Relaxed structures from a DFT study of interstitial Re in Al6Re (Cmcm)

They can include metastable forms and reference structures, such as a clean host or a free molecule. Learned potentials proposed many of the starting structures, and made any amorphous part.

A periodic cell (Al192Re33), relaxed in r2SCAN:
225
Lattice="0 -13.1459 -8.9986 0 13.1459 -8.9986 15.1801 0 8.9986" pbc="T T T"
Al 0.001 -0.87 -17.089
Re 0.009 -3.018 -15.752
Al 1.383 1.368 -15.734
Al 0.007 -0.884 -14.407
Al 1.348 -3.268 -13.495
Al 2.467 -0.147 -13.544
Al 5.139 -0.052 -13.497
Al 1.377 3.289 -13.536
Al 0.003 -5.694 -12.597
Al 3.813 -2.485 -12.565
Al 7.574 0.862 -12.57
Al 1.181 5.486 -11.562
Al 2.267 1.545 -11.438
Al 1.374 -7.946 -11.274
Al 1.375 -1.384 -11.259
Re 3.728 6.327 -11.318
Al 2.429 -4.67 -11.227
Al 5.177 -4.68 -11.223
Re 0.005 -3.571 -11.242
Al 6.246 -1.384 -11.244
Al 8.962 -1.368 -11.238
Re 3.835 -0.354 -11.229
Al 5.084 1.93 -11.239
Re 7.542 2.996 -11.227
Re 0.144 3.058 -11.235
Al 3.065 3.869 -11.015
Al 5.86 4.928 -11.027
Al 0.02 -5.716 -9.908
Al 3.815 -2.461 -9.889
Al 0.031 0.928 -9.85
Al 7.556 0.877 -9.88
Al 2.389 6.609 -9.057
Al 5.15 6.779 -9.062
Al 1.333 -9.877 -9.018
Al 2.468 -6.658 -8.996
Al 5.13 -6.647 -8.992
Al 1.336 -3.277 -9.003
Al 6.273 -3.315 -8.993
Al 8.93 -3.295 -8.989
Al 2.475 -0.124 -8.976
Al 5.141 -0.05 -8.975
Al 10.053 0 -8.989
Al 12.715 0.012 -8.992
Al 8.889 3.283 -8.994
Al 1.307 9.872 -9.001
Al 6.208 3.294 -8.903
Al 1.44 3.532 -8.939
Re 3.915 4.55 -8.779
Al 3.793 -4.276 -8.175
Al 7.605 -7.467 -8.101
Al 11.386 -4.146 -8.07
Al 7.608 -0.884 -8.085
Al 11.38 2.413 -8.092
Al 7.579 5.698 -8.07
Al 3.763 8.985 -8.1
Al 3.801 -10.691 -8.018
Al 3.815 2.287 -8.003
Re 3.802 -12.876 -6.758
Al 2.402 -8.542 -6.832
Al 5.207 -8.54 -6.802
Al 1.353 -5.219 -6.834
Al 6.236 -5.228 -6.827
Al 2.413 -1.957 -6.757
Al 5.192 -1.945 -6.773
Al 12.765 -1.928 -6.752
Al 12.766 4.654 -6.758
Re 3.806 6.839 -6.782
Al 2.432 11.213 -6.79
Al 5.168 11.217 -6.764
Re 7.611 -9.582 -6.738
Re 3.798 -6.345 -6.695
Re 11.385 -6.29 -6.738
Al 8.971 -5.219 -6.723
Re 7.603 -3.023 -6.746
Al 10.026 -1.925 -6.736
Re 3.795 0.22 -6.715
Re 11.403 0.278 -6.736
Al 6.249 1.33 -6.692
Al 8.989 1.346 -6.74
Al 1.369 1.355 -6.74
Al 13.82 1.358 -6.741
Re 7.656 3.551 -6.705
Al 2.41 4.622 -6.665
Al 10.039 4.654 -6.749
Al 1.377 7.927 -6.745
Al 6.23 7.927 -6.732
Al 8.973 7.937 -6.747
Al 5.245 4.606 -6.604
Al 3.829 -4.061 -5.526
Al 0.067 -7.45 -5.388
Al 7.566 -7.413 -5.418
Al 11.394 -4.158 -5.386
Al 0.003 -0.86 -5.436
Al 7.615 -0.897 -5.393
Al 11.424 2.423 -5.407
Al 0.003 5.695 -5.378
Al 7.622 5.703 -5.398
Al 3.796 8.993 -5.446
Al 3.801 -10.833 -5.221
Al 3.814 2.195 -5.152
Al 6.234 -9.866 -4.486
Al 8.891 -9.853 -4.468
Al 3.792 -8.378 -4.456
Al 10.062 -6.58 -4.487
Al 12.713 -6.586 -4.488
Al 2.406 -6.146 -4.494
Al 1.342 -3.319 -4.504
Al 6.265 -3.315 -4.493
Al 8.929 -3.301 -4.487
Al 13.86 -3.273 -4.492
Al 2.446 -0.103 -4.487
Al 5.152 -0.123 -4.486
Al 10.069 0.014 -4.483
Al 12.718 -0.012 -4.487
Al 1.321 3.245 -4.51
Al 6.299 3.24 -4.489
Al 8.955 3.255 -4.472
Al 13.883 3.333 -4.477
Al 12.707 6.498 -4.506
Al 2.48 6.609 -4.511
Al 5.132 6.608 -4.507
Al 10.065 6.601 -4.488
Al 6.262 9.84 -4.496
Al 8.922 9.839 -4.499
Al 5.209 -6.239 -4.444
Al 3.807 4.234 -3.729
Al 15.041 7.574 -3.71
Al 11.35 -8.998 -3.568
Al 7.662 -5.707 -3.559
Al 11.392 -2.415 -3.575
Al 7.598 0.849 -3.58
Al 15.115 0.888 -3.605
Al 11.395 4.128 -3.559
Al 7.593 7.429 -3.578
Al 11.361 10.736 -3.582
Al 3.79 -2.458 -3.54
Al 12.747 -11.223 -2.251
Al 12.762 -4.655 -2.255
Al 2.437 1.92 -2.308
Al 5.163 1.918 -2.307
Re 0.005 3.003 -2.261
Al 6.224 5.193 -2.253
Re 3.801 6.274 -2.252
Al 12.73 8.517 -2.263
Al 9.994 -11.223 -2.227
Al 8.861 -7.913 -2.24
Al 13.807 -7.941 -2.236
Re 11.389 -6.855 -2.241
Al 2.4 -4.606 -2.178
Al 5.156 -4.611 -2.213
Al 10.032 -4.644 -2.228
Re 7.603 -3.553 -2.237
Al 1.37 -1.359 -2.232
Al 6.225 -1.37 -2.22
Al 8.976 -1.365 -2.239
Al 13.823 -1.355 -2.214
Re 3.8 -0.286 -2.242
Re 11.404 -0.275 -2.238
Al 10.026 1.915 -2.222
Al 12.795 1.946 -2.235
Re 7.594 2.998 -2.244
Al 8.966 5.201 -2.236
Al 13.762 5.172 -2.207
Re 11.382 6.288 -2.241
Al 10.012 8.491 -2.237
Re 7.597 9.566 -2.242
Re 15.156 9.611 -2.242
Re 11.374 12.868 -2.238
Al 3.798 4.085 -0.974
Al 15.143 7.43 -0.973
Al 11.361 -8.987 -0.895
Al 7.612 -5.72 -0.92
Al 3.799 -2.379 -0.865
Al 11.4 -2.409 -0.891
Al 0.003 0.87 -0.909
Al 7.598 0.86 -0.903
Al 11.403 4.16 -0.874
Al 7.585 7.438 -0.889
Al 11.388 10.734 -0.891
Al 13.847 -9.88 -0.008
Al 10.059 -6.579 0.003
Al 12.72 -6.549 0.003
Al 6.267 -3.317 0.008
Al 8.925 -3.281 0.006
Al 13.854 -3.328 0.006
Al 2.469 0.041 -0.006
Al 10.063 -0.002 0.012
Al 12.727 0.045 0
Al 5.131 0.053 -0.002
Al 6.263 3.253 -0.003
Al 8.93 3.267 0.011
Al 13.916 3.288 0
Al 10.057 6.581 0.012
Al 12.708 6.619 0.009
Al 13.837 9.841 0.008
Al 15.168 -7.452 0.907
Al 11.38 -4.152 0.919
Al 7.59 -0.868 0.921
Al 15.168 -0.895 0.878
Al 11.406 2.419 0.925
Al 15.121 5.771 0.967
Re 15.171 -9.586 2.244
Re 15.174 -3.013 2.246
Al 12.751 -1.921 2.217
Re 11.397 -6.29 2.257
Al 13.807 -5.214 2.314
Re 7.585 -3.014 2.251
Al 10.015 -1.923 2.266
Re 11.392 0.282 2.259
Al 6.222 1.371 2.289
Al 8.965 1.356 2.261
Al 13.811 1.367 2.264
Re 15.163 3.575 2.265
Al 10.015 4.657 2.28
Al 12.745 4.653 2.251
Al 13.806 7.942 2.288
Al 11.402 -4.155 3.608
Al 7.596 -0.877 3.604
Al 11.379 2.416 3.613
Al 13.837 -3.169 4.505
Al 10.051 0.014 4.512
Al 12.714 -0.031 4.506
Al 13.836 3.292 4.512
Al 15.172 0.851 5.409
Al 13.8 -1.346 6.779

A periodic cell (Al192Re33), relaxed in r2SCAN:
225
Lattice="0 -13.1459 -8.9986 0 13.1459 -8.9986 15.1801 0 8.9986" pbc="T T T"
Al 1.359 1.354 -15.77
Al 0.009 -0.874 -14.433
Re 3.674 -2.024 -13.72
Al 1.381 -3.281 -13.601
Al 1.322 3.256 -13.512
Al 5.2 0.036 -13.445
Al 2.439 0.205 -13.44
Al 0.033 -5.696 -12.621
Al 3.79 4.195 -12.639
Al 7.627 0.858 -12.531
Al 4.527 -2.704 -11.484
Al 1.736 -1.651 -11.479
Al 1.343 -7.957 -11.259
Al 2.506 -4.643 -11.265
Re 0.048 -3.577 -11.276
Al 9.007 -1.401 -11.296
Al 2.434 1.962 -11.291
Al 5.19 1.967 -11.326
Re 7.614 3.039 -11.262
Al 1.364 5.203 -11.284
Re 3.789 6.287 -11.262
Re 3.862 -0.246 -11.184
Al 5.323 -5.03 -11.065
Al 6.409 -1.085 -10.941
Al 3.799 4.114 -9.964
Al 0.015 -5.71 -9.932
Al 7.729 1.001 -9.794
Al 2.38 0.334 -9.06
Al 1.327 -9.879 -9.008
Al 5.122 -6.72 -8.959
Al 2.45 -6.626 -9.006
Al 1.355 -3.292 -9.018
Al 6.212 -3.283 -8.967
Al 8.887 -3.239 -9.027
Al 3.798 -1.804 -9.046
Al 10.063 -0.075 -8.998
Al 12.704 0.029 -9.016
Al 5.184 0.427 -9.01
Al 1.324 3.258 -9.011
Al 6.248 3.254 -9
Al 8.933 3.404 -9.01
Al 2.437 6.449 -9.018
Al 5.143 6.469 -9.017
Al 1.291 9.814 -9.015
Al 3.775 8.767 -8.353
Al 3.788 -4.26 -8.284
Al 3.793 -10.726 -8.058
Al 7.582 -7.457 -8.095
Al 11.345 -4.15 -8.097
Al 7.522 -0.876 -8.116
Al 15.147 -0.87 -8.107
Al 0.023 -0.84 -8.086
Al 11.368 2.419 -8.113
Al 7.586 5.713 -8.069
Al 3.761 2.512 -7.978
Al 2.344 11.18 -6.898
Re 0.004 -9.587 -6.756
Re 7.58 -9.591 -6.75
Re 11.367 -6.295 -6.768
Al 1.367 -5.202 -6.795
Al 6.206 -5.205 -6.769
Al 8.95 -5.215 -6.763
Re 15.113 -3.022 -6.799
Al 12.73 -1.919 -6.755
Re 3.792 0.228 -6.809
Re 11.373 0.283 -6.763
Al 8.962 1.359 -6.819
Al 13.797 1.364 -6.757
Re 7.596 3.56 -6.751
Al 12.755 4.65 -6.771
Re 3.795 6.792 -6.789
Al 1.34 7.903 -6.813
Al 6.22 7.928 -6.765
Al 8.959 7.941 -6.77
Al 5.179 11.195 -6.837
Re 3.783 -12.88 -6.722
Al 2.421 -8.502 -6.74
Al 5.158 -8.505 -6.714
Re 3.787 -6.303 -6.746
Re 7.599 -3.013 -6.749
Al 2.382 -1.966 -6.701
Al 5.187 -1.969 -6.671
Al 10.003 -1.919 -6.747
Al 1.353 1.345 -6.677
Al 6.236 1.354 -6.67
Al 2.397 4.628 -6.731
Al 5.176 4.616 -6.747
Al 10.018 4.652 -6.723
Al 3.788 -4.117 -5.486
Al 3.775 8.86 -5.502
Al 3.826 -10.734 -5.404
Al -0.001 -7.44 -5.426
Al 7.588 -7.443 -5.413
Al 11.389 -4.16 -5.412
Al 7.602 -0.879 -5.412
Al 11.39 2.421 -5.424
Al 7.601 5.678 -5.384
Al 3.796 2.297 -5.329
Al 6.15 10.104 -4.565
Al 8.932 -9.877 -4.514
Al 6.283 -9.847 -4.503
Al 10.054 -6.561 -4.512
Al 12.716 -6.572 -4.515
Al 2.459 -6.519 -4.504
Al 5.12 -6.532 -4.5
Al 1.326 -3.32 -4.502
Al 6.256 -3.304 -4.486
Al 8.923 -3.307 -4.498
Al 13.88 -3.289 -4.51
Al 2.459 -0.074 -4.512
Al 5.121 -0.084 -4.508
Al 10.049 0.024 -4.509
Al 12.71 -0.006 -4.509
Al 8.916 3.245 -4.512
Al 1.316 3.258 -4.511
Al 6.253 3.296 -4.501
Al 13.845 3.292 -4.511
Al 5.114 6.449 -4.529
Al 2.449 6.524 -4.53
Al 10.042 6.618 -4.505
Al 12.706 6.571 -4.517
Al 8.853 9.861 -4.505
Al 7.559 7.5 -3.653
Al 11.381 -8.985 -3.614
Al 7.586 -5.703 -3.596
Al 11.408 -2.414 -3.61
Al 0.004 0.865 -3.617
Al 7.569 0.857 -3.596
Al 15.157 0.853 -3.585
Al 3.774 4.113 -3.616
Al 11.37 4.164 -3.615
Al 15.171 7.433 -3.602
Al 11.367 10.733 -3.631
Al 3.791 -2.488 -3.532
Al 12.757 -11.228 -2.269
Al 6.219 -7.931 -2.273
Al 8.969 -7.919 -2.285
Al 13.807 -7.941 -2.266
Re 11.395 -6.851 -2.268
Al 10.022 -4.65 -2.254
Al 12.775 -4.65 -2.278
Al 1.365 -1.379 -2.253
Al 8.962 -1.368 -2.269
Al 13.91 -1.339 -2.265
Re 3.788 -0.299 -2.254
Re 11.38 -0.281 -2.264
Al 2.412 1.894 -2.281
Al 5.161 1.903 -2.277
Al 10.007 1.918 -2.251
Al 12.737 1.929 -2.277
Re 7.584 3.002 -2.262
Re 15.166 3.02 -2.268
Al 8.947 5.218 -2.291
Al 13.793 5.208 -2.266
Re 3.754 6.22 -2.276
Re 11.365 6.298 -2.268
Al 9.974 8.519 -2.27
Al 12.743 8.488 -2.283
Re 7.445 9.631 -2.269
Re 15.175 9.572 -2.262
Re 11.387 12.861 -2.265
Al 10.039 -11.201 -2.243
Al 2.426 -4.654 -2.199
Al 5.153 -4.652 -2.198
Re 7.584 -3.569 -2.245
Al 6.215 -1.373 -2.23
Al 6.213 5.189 -2.245
Al 11.408 -8.983 -0.924
Al 7.597 -5.721 -0.916
Al 11.42 -2.424 -0.938
Al 7.586 0.879 -0.907
Al 15.107 0.866 -0.946
Al 3.776 4.088 -0.939
Al 11.377 4.157 -0.93
Al 15.172 7.422 -0.925
Al 7.655 7.461 -0.899
Al 11.375 10.702 -0.946
Al 3.782 -2.339 -0.776
Al 13.847 -9.88 -0.006
Al 10.056 -6.603 -0.013
Al 12.719 -6.559 -0.019
Al 6.268 -3.327 0.004
Al 8.933 -3.28 -0.019
Al 13.878 -3.28 -0.038
Al 2.457 0.034 0.002
Al 5.109 0.036 0.005
Al 10.057 -0.013 -0.017
Al 12.707 -0.007 -0.019
Al 6.241 3.305 -0.008
Al 8.909 3.299 -0.013
Al 13.84 3.272 -0.018
Al 10.052 6.561 -0.018
Al 12.7 6.587 -0.023
Al 13.814 9.828 -0.034
Al 15.174 -7.45 0.889
Al 11.39 -4.157 0.881
Al 7.587 -0.877 0.873
Al 11.375 2.415 0.881
Al 15.154 5.676 0.887
Re 11.377 -6.291 2.234
Al 13.805 -5.217 2.232
Re 7.606 -2.997 2.228
Re 15.158 -3.009 2.232
Al 10.024 -1.919 2.242
Al 12.755 -1.915 2.213
Re 11.384 0.284 2.233
Al 6.213 1.354 2.24
Al 8.963 1.369 2.206
Al 13.798 1.354 2.218
Re 15.166 3.55 2.24
Al 10.005 4.645 2.246
Al 12.743 4.648 2.23
Al 13.78 7.919 2.235
Al 7.648 -0.802 3.527
Al 11.363 -4.154 3.568
Al 15.164 -0.894 3.595
Al 11.383 2.426 3.565
Al 15.161 5.69 3.579
Al 13.84 -3.305 4.482
Al 10.061 0.045 4.484
Al 12.713 0.008 4.481
Al 13.839 3.279 4.484
Al 13.803 -1.372 6.73
Re 15.172 2.993 6.736
Al 15.177 0.857 8.072

A periodic cell (Al192Re33), relaxed in r2SCAN:
225
Lattice="0 -13.1459 -8.9986 0 13.1459 -8.9986 15.1801 0 8.9986" pbc="T T T"
Al 0.018 -0.858 -17.077
Al 1.381 1.383 -15.725
Al 1.317 -3.283 -13.49
Al 2.467 0.039 -13.47
Al 5.117 0.073 -13.474
Al 1.361 3.329 -13.473
Al 3.786 -2.365 -12.663
Al 7.571 0.992 -12.714
Al 0.003 -5.711 -12.598
Al 0.027 0.875 -12.572
Al 0.003 7.455 -12.621
Al 3.847 4.068 -12.252
Al 2.414 -4.66 -11.296
Al 5.159 -4.662 -11.259
Al 6.201 -1.428 -11.336
Al 8.966 -1.396 -11.313
Al 1.358 -7.937 -11.225
Al 1.376 -1.374 -11.243
Re 3.813 -0.293 -11.229
Al 2.444 1.918 -11.208
Al 5.184 1.944 -11.185
Re 0.023 3.011 -11.233
Re 7.641 3.004 -11.161
Al 1.402 5.211 -11.177
Re 3.759 6.356 -11.24
Al 7.509 0.66 -10.104
Al 3.787 -2.479 -9.955
Al 8.359 4.734 -9.229
Al 4.989 7.385 -9.214
Al 2.36 6.867 -9.053
Al 1.317 -9.879 -8.995
Al 5.113 -6.558 -9.006
Al 2.463 -6.529 -9.009
Al 1.334 -3.322 -9
Al 6.251 -3.277 -9.01
Al 8.907 -3.258 -9.021
Al 5.125 -0.105 -8.977
Al 12.717 -0.07 -8.994
Al 2.465 -0.02 -8.994
Al 10.057 -0.03 -8.996
Al 1.356 3.256 -9.001
Al 4.146 4.947 -9.017
Al 1.305 9.843 -9.014
Al 6.257 3.26 -8.901
Al 8.929 2.42 -8.818
Al 3.798 2.365 -8.301
Al 3.801 -10.717 -8.071
Al 7.573 -7.455 -8.107
Al 0.024 -7.429 -8.074
Al 11.37 -4.158 -8.129
Al 0 -0.869 -8.095
Al 11.516 2.347 -8.124
Al 0.002 5.724 -8.111
Al 3.797 -4.124 -8.028
Al 7.607 -0.819 -8.024
Re 6.637 5.965 -8.032
Al 3.668 9.206 -7.897
Al 9.997 4.651 -6.933
Al 8.843 7.856 -6.93
Al 2.424 -8.5 -6.772
Al 5.169 -8.495 -6.773
Re 3.791 -6.304 -6.755
Re 11.378 -6.287 -6.77
Al 8.944 -5.2 -6.813
Re 0.001 -3.002 -6.757
Re 7.577 -3.015 -6.764
Re 3.789 0.273 -6.755
Al 13.83 1.348 -6.755
Al 1.38 1.376 -6.776
Al 6.194 1.369 -6.758
Re 0.002 3.578 -6.766
Al 2.411 4.632 -6.759
Re 3.795 6.839 -6.829
Re 3.791 -12.833 -6.719
Re 7.592 -9.573 -6.747
Al 1.375 -5.209 -6.705
Al 6.202 -5.217 -6.711
Re 15.176 -3 -6.743
Al 2.427 -1.928 -6.729
Al 5.15 -1.934 -6.719
Al 10.006 -1.93 -6.746
Al 12.765 -1.928 -6.745
Re 11.411 0.246 -6.717
Re 7.658 3.47 -6.736
Al 12.74 4.636 -6.722
Al 1.348 7.932 -6.682
Al 6.143 8.083 -6.749
Al 2.393 11.289 -6.68
Al 5.166 11.271 -6.68
Al 8.953 1.253 -6.462
Al 5.163 4.537 -6.504
Al 7.548 5.739 -5.595
Al 11.402 -4.116 -5.464
Al 3.78 2.42 -5.464
Al 3.809 -10.64 -5.361
Al 7.644 -7.42 -5.412
Al 15.168 -0.867 -5.386
Al 11.379 2.427 -5.442
Al 3.804 -4.249 -5.305
Al 7.583 -0.925 -5.349
Al 3.764 8.855 -5.268
Al 10.027 6.548 -4.57
Al 8.932 -9.899 -4.53
Al 2.464 -6.661 -4.5
Al 5.117 -6.739 -4.485
Al 12.707 -6.576 -4.512
Al 10.074 -6.404 -4.541
Al 8.923 -3.364 -4.509
Al 1.311 -3.251 -4.516
Al 13.845 -3.304 -4.496
Al 6.28 -3.241 -4.531
Al 10.1 -0.087 -4.461
Al 2.45 0.036 -4.505
Al 12.733 0.033 -4.478
Al 5.121 0.051 -4.497
Al 6.307 3.24 -4.473
Al 13.869 3.246 -4.493
Al 1.323 3.301 -4.505
Al 8.94 3.353 -4.489
Al 2.458 6.489 -4.53
Al 5.132 6.53 -4.506
Al 12.701 6.575 -4.515
Al 6.256 9.815 -4.506
Al 8.909 9.806 -4.53
Al 6.26 -9.742 -4.43
Al 3.773 -2.326 -3.686
Al 11.38 -9.009 -3.576
Al 11.389 -2.449 -3.571
Al 7.634 0.885 -3.608
Al 3.814 4.124 -3.584
Al 11.417 4.119 -3.583
Al 7.569 7.376 -3.603
Al 11.384 10.739 -3.643
Al 7.496 -5.721 -3.521
Al 8.913 -7.888 -2.727
Al 5.108 -4.556 -2.538
Al 2.386 -4.605 -2.356
Al 10.03 -11.269 -2.297
Al 13.779 -7.945 -2.27
Re 11.359 -6.854 -2.268
Re 15.171 -3.575 -2.25
Re 7.562 -3.544 -2.262
Al 8.949 -1.374 -2.25
Al 13.816 -1.363 -2.258
Al 6.198 -1.348 -2.278
Re 3.778 -0.253 -2.254
Al 13.822 5.214 -2.285
Re 3.784 6.286 -2.27
Re 11.369 6.282 -2.278
Al 9.998 8.477 -2.278
Al 12.728 8.5 -2.285
Re 7.591 9.551 -2.274
Re 15.155 9.596 -2.272
Re 11.39 12.845 -2.264
Al 12.75 -11.23 -2.2
Al 12.744 -4.665 -2.236
Al 9.975 -4.65 -2.229
Al 1.359 -1.346 -2.24
Re 11.391 -0.294 -2.238
Al 2.414 1.932 -2.235
Al 5.162 1.925 -2.243
Al 10.019 1.913 -2.245
Al 12.765 1.917 -2.228
Re 7.594 3 -2.232
Al 6.21 5.193 -2.212
Al 8.96 5.193 -2.215
Al 6.199 -7.839 -1.856
Al 3.766 -2.44 -0.981
Al 11.374 10.701 -0.955
Al 11.09 -8.99 -0.877
Al 15.167 -5.719 -0.919
Al 11.371 -2.432 -0.905
Al 7.57 0.84 -0.929
Al 15.174 0.868 -0.898
Al 3.781 4.17 -0.89
Al 11.389 4.157 -0.911
Al 7.582 7.44 -0.911
Al 15.086 7.457 -0.945
Al 7.626 -5.605 -0.739
Al 13.841 -9.778 -0.019
Al 12.734 -6.656 -0.008
Al 10.138 -6.454 -0.008
Al 13.85 -3.261 -0.003
Al 6.217 -3.162 -0.017
Al 8.899 -3.238 0.003
Al 5.111 -0.057 0.018
Al 2.466 0.026 0.008
Al 10.048 0.008 -0.002
Al 12.716 -0.015 0.003
Al 6.259 3.286 0.007
Al 8.923 3.27 0.01
Al 13.862 3.308 -0.009
Al 10.046 6.566 -0.018
Al 12.698 6.555 -0.021
Al 13.836 9.885 -0.011
Al 11.392 -4.125 0.942
Al 11.393 2.408 0.885
Al 7.583 -0.805 0.97
Re 15.176 -9.579 2.25
Re 11.397 -6.292 2.232
Al 13.814 -5.212 2.233
Re 11.381 0.285 2.245
Al 13.815 1.366 2.235
Al 10.013 4.655 2.228
Al 12.752 4.655 2.232
Al 13.8 7.941 2.206
Re 7.585 -2.965 2.255
Al 10.011 -1.914 2.272
Al 12.751 -1.917 2.268
Al 6.204 1.394 2.301
Al 8.954 1.366 2.253
Al 15.165 -7.455 3.605
Al 11.356 -4.18 3.594
Al 15.17 -0.851 3.58
Al 11.393 2.433 3.568
Al 15.151 5.707 3.576
Al 7.589 -0.909 3.675
Al 13.838 -3.293 4.479
Al 10.055 0.032 4.492
Al 12.713 0.02 4.491
Al 13.844 3.271 4.488
Al 15.172 0.868 5.413
Al 13.805 -1.357 6.712
Re 15.163 3.01 6.743
Al 15.171 0.874 8.1
